Computed values

r2SCAN meta-GGA run on SrPd4Si2 (space group P42/mnm), neutral B interstitial defect (B_i), 28-atom simulation cell finished: largest shift of a host atom = 0.260 Å
r2SCAN meta-GGA run on SrCuCrS3 (space group P21/m), neutral Cu interstitial (Cu_i), 24-atom simulation cell finished: largest shift of a host atom = 0.257 Å
r2SCAN meta-GGA run on Ti5In3 (space group Cmmm), neutral In interstitial, 32-atom cell finished: largest shift of a host atom = 0.924 Å
r2SCAN meta-GGA run on In2B2As3Sb (space group Cm), neutral In-on-Sb antisite, 48-atom cell finished: largest shift of a host atom = 0.394 Å